DFT results

PET-OMat-S (machine-learned potential) gives orthorhombic tridymite (silicon(IV) oxide) in C2221 (+1% biaxial strain in the (001) plane, other dimensions held) an energy relative to the unstrained cell of 0.722 meV/atom and a mean in-plane stress, positive in tension of 0.711 GPa.
rVV10 gives GeBi4Te7 in P-3m1 (-3% biaxial strain in the (0001) plane) an energy relative to the unstrained cell of 12.92 meV/atom and a mean in-plane stress, positive in tension of -2.049 GPa.
LDA+U predicts that zinc monoselenide (+2.25% uniaxial strain along [110], other dimensions held) has an energy relative to the unstrained cell of 3.620 meV/atom and a uniaxial stress, positive in tension of 2.604 GPa.
DFT-LDA gives Ge2As2Te5 in P-3m1 (-1.5% uniaxial strain along [11-20]) an energy relative to the unstrained cell of 1.562 meV/atom and a uniaxial stress, positive in tension of -1.267 GPa.
r²SCAN gives Hf3Ge3N8 in R-3m (+3% biaxial strain in the (11-20) plane, other dimensions held) an energy relative to the unstrained cell of 31.62 meV/atom and a mean in-plane stress, positive in tension of 13.47 GPa.
HSE predicts that CuAl in Pm-3m (+0.8% biaxial strain in the (001) plane) (remark: doubtful) has an energy relative to the unstrained cell of 0.522 meV/atom.
GGA-PBEsol predicts that Ag2HgSiSe4 in I-42m (+4.5% shear strain between [110] and [001]) has an energy relative to the unstrained cell of 3.225 meV/atom and a shear stress of 0.913 GPa.
rev-vdW-DF2 predicts that hexagonal boron nitride (+2.4% biaxial strain in the (0001) plane, other dimensions held) has an energy relative to the unstrained cell of 32.24 meV/atom and a mean in-plane stress, positive in tension of 22.96 GPa.
GGA-PBEsol gives RbTlCuAuI4 in C2 (-0.5% uniaxial strain along [100]) an energy relative to the unstrained cell of 0.061 meV/atom and a uniaxial stress, positive in tension of -0.110 GPa.
GGA-PBEsol predicts that Cs2LiTlCl6 in Fm-3m (+1.5% biaxial strain in the (001) plane) has an energy relative to the unstrained cell of 1.354 meV/atom and a mean in-plane stress, positive in tension of 0.500 GPa.
mBEEF predicts that rhombohedral tetraaluminium tricarbide in R-3m (+3.38% shear strain between [1-100] and [0001]) has an energy relative to the unstrained cell of 4.835 meV/atom and a shear stress of 4.060 GPa.
r2SCAN+D3(BJ) gives InGaTe3 in Cmc21 (+4.5% uniaxial strain along [100], other dimensions held) an energy relative to the unstrained cell of 13.01 meV/atom and a uniaxial stress, positive in tension of 2.692 GPa.
PBEsol+D3(BJ) predicts that CdAlSbSe in R3m (-3% biaxial strain in the (0001) plane, other dimensions held) has an energy relative to the unstrained cell of 22.72 meV/atom and a mean in-plane stress, positive in tension of -4.524 GPa.
PET-OMat-S+D3(BJ) (machine-learned potential) gives Rb2PbCd2Se4 in C2/m (+2% uniaxial strain along [010]) an energy relative to the unstrained cell of 1.569 meV/atom and a uniaxial stress, positive in tension of 0.821 GPa.
PET-OMat-S (machine-learned potential) predicts that 2H-CuAlO2 in P63/mmc (+1% biaxial strain in the (11-20) plane) has an energy relative to the unstrained cell of 2.781 meV/atom and a mean in-plane stress, positive in tension of 4.277 GPa.
SevenNet-l3i5 (machine-learned potential) gives Sr2PtH4 in I4/mmm (-2% biaxial strain in the (001) plane) an energy relative to the unstrained cell of 3.380 meV/atom and a mean in-plane stress, positive in tension of -1.861 GPa.
r²SCAN predicts that Mg4ZnS3Se2 in R3m (+1% biaxial strain in the (0001) plane, other dimensions held) has an energy relative to the unstrained cell of 1.983 meV/atom and a mean in-plane stress, positive in tension of 1.329 GPa.
r²SCAN gives Ga7P3As2Sb2 in R3m (+2.4% shear strain between [11-20] and [0001]) an energy relative to the unstrained cell of 1.658 meV/atom and a shear stress of 0.951 GPa.
PET-OMat-S (machine-learned potential) gives MgHg3SeTe3 in R3m (+0.8% biaxial strain in the (0001) plane) an energy relative to the unstrained cell of 0.876 meV/atom and a mean in-plane stress, positive in tension of 0.512 GPa.
GGA-PBEsol gives SrPbSn2O6 in R3 (-0.8% uniaxial strain along [0001]) an energy relative to the unstrained cell of 0.219 meV/atom and a uniaxial stress, positive in tension of -0.588 GPa.
r²SCAN predicts that BeHgS2 in Cm (+1.5% biaxial strain in the (001) plane) has an energy relative to the unstrained cell of 2.889 meV/atom and a mean in-plane stress, positive in tension of 1.565 GPa.
EAM (force field) gives γ′-TaCo3 (+2.4% biaxial strain in the (111) plane, other dimensions held) an energy relative to the unstrained cell of 22.20 meV/atom and a mean in-plane stress, positive in tension of 11.41 GPa.
DFT-LDA predicts that Sn3GeS2Se6 in P3m1 (-0.8% biaxial strain in the (0001) plane) has an energy relative to the unstrained cell of 1.239 meV/atom and a mean in-plane stress, positive in tension of -1.088 GPa.
MACE-MPA-0 (machine-learned potential) gives Sc3Pd2Ni in P4/mmm (-3% uniaxial strain along [110]) an energy relative to the unstrained cell of 5.115 meV/atom and a uniaxial stress, positive in tension of -3.066 GPa.
GGA-PBEsol gives KInCl3 in R3 (+0.5% biaxial strain in the (0001) plane) an energy relative to the unstrained cell of 0.113 meV/atom and a mean in-plane stress, positive in tension of 0.115 GPa.
HSEsol predicts that Sn4SiGe3 in Pmm2 (+4.5% shear strain between [001] and [100]) has an energy relative to the unstrained cell of 7.624 meV/atom and a shear stress of 1.950 GPa.
PBEsol+D3(BJ) gives gamma-trigermanium tetranitride (+1.5% uniaxial strain along [111]) an energy relative to the unstrained cell of 3.416 meV/atom and a uniaxial stress, positive in tension of 7.728 GPa.
PET-OMAD-S (machine-learned potential) predicts that Sc2Ni2Ge in Immm (+2% biaxial strain in the (010) plane) has an energy relative to the unstrained cell of 7.422 meV/atom and a mean in-plane stress, positive in tension of 3.822 GPa.
DFT-LDA gives Pb5SSe3Te in I4mm (-2.25% uniaxial strain along [001], other dimensions held) an energy relative to the unstrained cell of 6.301 meV/atom and a uniaxial stress, positive in tension of -3.451 GPa.
r²SCAN predicts that Ag2ZnGeTe4 in I-4 (+3.6% shear strain between [100] and [001]) has an energy relative to the unstrained cell of 2.875 meV/atom and a shear stress of 0.839 GPa.
GFN1-xTB (tight binding) predicts that carborundum in P42/mnm (-0.8% biaxial strain in the (001) plane) has an energy relative to the unstrained cell of 1.839 meV/atom and a mean in-plane stress, positive in tension of -3.111 GPa.
SevenNet-l3i5 (machine-learned potential) predicts that Zr3TiO8 in P-43m (+1.6% biaxial strain in the (001) plane) has an energy relative to the unstrained cell of 6.202 meV/atom and a mean in-plane stress, positive in tension of 5.433 GPa.